DFT results

| Formula | Space group | Case | Theory | Remark | Result |
|---|---|---|---|---|---|
| surface reaction N(CH3)3_ads → CH3N(CH2)CH3_ads + H_ads on single-crystal Ni(111) | - | - | harmonic transition-state theory on optB88-vdW//rev-vdW-DF2 | the same calculation in rev-vdW-DF2 missed its lab check on barriers | log10(k1/s⁻¹), forward step, T = 200 °C 4.5; log10(k1/s⁻¹), forward step, T = 300 °C 5.9; log10(k1/s⁻¹), forward step, T = 400 °C 7.0; log10 kb (s⁻¹ per site, unit coverages) at 300 °C 5.5; log10 of the reactive sticking coefficient at 300 °C -1.1 |
| theta-Al2O3 | C2/m | F on O's site, charge 0, spin 1/2, on the O site with 3 Al at a mean 1.79 Å, about Cs symmetry, nucleus: Al with 6 O at 1.87 to 2.00 Å, 3.35 Å from the atom with the most spin, mean of 2 alike | HSE06 | this charge is never the stable one | quadrupole coupling constant CQ(²⁷Al) -2.89 MHz; nuclear quadrupole coupling asymmetry η 0.81; integrated spin magnetization in the atom's Voronoi volume 0.005 electrons; s-projected spin magnetization within the atom's PAW sphere 0.002 electrons; spin-up minus spin-down p occupation in the atom's PAW sphere 0.002 electrons; atomic d spin population ρd (PAW sphere) 0.001 electrons |
| wurtzite AlN | P63mc | vacancy of N, net spin 1 μB at charge +2 and 0 μB at charge +1 | HSE06 | such values missed their lab check | luminescence band width at 0 K for capture of an electron by the defect with charge +2 0.55 eV |
| a-SiO2 surface at a coverage of 4.1 OH/nm² | - | band of the rock of CH3 bonded to Si (the highest in wavenumber of 3 such; 3 modes per cell) at the reacting site after the step O-H* + SiMe3(OEt) → O-SiMe3* + EtOH, A_cell = 1.5 nm² | r2SCAN+rVV10 | such values missed their lab check in r2SCAN+rVV10; one small patch, and a learned potential made the glass; the product may have lower forms | intensity-weighted ⟨ν̃_harm⟩ 866 cm^-1; harmonic frequency ω of the deuterated analog (D for H) 756 cm^-1 |
| cyclo[C(CH2)CHCHCHCH] adsorbed on Ir(111) | - | - | detailed balance with unit sticking on RPBE//rev-vdW-DF2 | the same calculation in rev-vdW-DF2 missed its lab check on binding energies | log10 k_des (s⁻¹) at 200 °C -1.1; log10 k_des (s⁻¹) at 300 °C 2.4; log10 k_des (s⁻¹) at 400 °C 4.9 |
| HCO on Cl-precovered Mo(110) (8.9 Cl/nm²) | - | lateral cell area: 1.12 nm² | rev-vdW-DF2 | this method missed its lab check on clean surfaces | ΔE_form with CH4, H2O and H2 gases as the energy reference 1.69 eV; change in E_ads with respect to the pristine surface (positive = less strongly bound) 1.50 eV |
| Ni2Zn3Ge | Fd-3m | after r2SCAN structural relaxation | PBEsol + Boltzmann transport with a constant mean free path | not checked against measurements | orbital magnetoresistance with the field perpendicular to the current (three-axis average, field × mean free path = 100 T nm) 4.0 %; orbital magnetoresistance with the field perpendicular to the current (three-axis average, field × mean free path = 1000 T nm) 58 %; longitudinal orbital magnetoresistance Δρ/ρ at Bℓ = 100 T nm, averaged over three axes 2.6 %; longitudinal orbital magnetoresistance Δρ/ρ at Bℓ = 1000 T nm, averaged over three axes 37 % |
| Zr substituting for Ni at the Σ9 (221)[1-10] symmetric tilt grain boundary in CsCl-type NiAl | - | one Zr atom per 0.25 nm² of GB area, tension normal to the GB at 0 K, lateral lattice parameters fixed, 56-site bicrystal, minimum width 4.0 Å, GB spacing 14 Å, strain relative to the length of the clean bicrystal | r²SCAN | a lower structure of the boundary may exist | distance between the Al-Ni neighbours that the load stretches most (at the highest stress) 3.88 Å; radius of the largest void, to the nearest nucleus (at the highest stress) 2.2 Å; largest lateral slip between neighbouring atoms (at the highest stress) 0.5 Å |